DFT results

[PBEsol on HSE06 geometries] wurtzite ZnO [P63mc], Li on Zn's site next to Mg on Zn's site, charge 0, spin 1/2, about Cs symmetry, nucleus: Mg with 4 O at 1.93 to 1.97 Å, part of the defect, 3.28 Å from the atom with the most spin (remark: another electronic state than HSE06's): ²⁵Mg quadrupolar coupling constant C_Q = -3.16 MHz, site spin magnetisation (Voronoi-cell integration) = 0.000 electrons
[r2SCAN on HSE06 geometries] 4H-SiC, fluorine interstitial adjacent to a substitutional gallium impurity at the silicon site, 4H polytype, charge -1, spin 1/2, on the hexagonal site of Si, about C1 symmetry, nucleus: C with 3 Si at 1.85 to 1.87 Å and 1 Ga at 1.93 Å, 3.45 Å from the atom with the most spin (remark: this charge is never the stable one): site spin magnetisation (Voronoi-cell integration) = 0.048 electrons